crystal, space group, theory, remark, mixing enthalpy with respect to R-3m RbBiF4 and R-3m CsBiF4 [meV atom⁻¹]
CsRbBi2F8, P2/m, GGA-PBEsol, doubtful: the cell and its end members may not have kept one structure, 1.373